r2SCAN+rVV10 predicts that LaRb2Te4Y in P2/m has a m_e* (4° from [100]) of 0.52 m_e, an electron effective mass along b of 0.53 m_e and a conduction-band effective mass at 4° from the normal to the (001) plane of 0.79 m_e.
hybrid DFT (HSE06) predicts that GeMnNi2O6 in R3 has a theoretical band gap of 1.97 eV.
r2SCAN+rVV10 gives CuI3Tl2 in Pnnm a main component V_zz of the EFG tensor at Tl of 2.76 ×10²¹ V/m², an EFG asymmetry parameter η at the Tl site of 0.75, a main component V_zz of the EFG tensor at Cu of -1.98 ×10²¹ V/m², an EFG asymmetry parameter η at the Cu site of 0.45, an absolute value of eQV_zz/h at the copper nucleus of 10.5 MHz and a frequency of the uppermost Cu NQR line of 5.45 MHz.
DFT (r2SCAN) gives NbRu3Sc2 in Cmmm a rigidity modulus of 91.3 GPa, an E of 235 GPa, a ν of 0.29, a ρ_calc of 8.35 g cm⁻³, a bulk modulus of 184 GPa and an elastic anisotropy (universal index) of 0.31.